First-principles data

rutile SnO2 (P42/mnm), vacancy of O, charge +1, spin 1/2, about C2v symmetry, nucleus: Sn with 5 O at 1.98 to 2.04 Å, 3.98 Å from the atom with the most spin / DD-PBE0 on HSE06 geometries (remark: the isotropic part lacks core polarization) / ¹¹⁹Sn isotropic hyperfine parameter -997 MHz / axial hyperfine parameter b(¹¹⁹Sn) in A∥ = a + 2b -31.0 MHz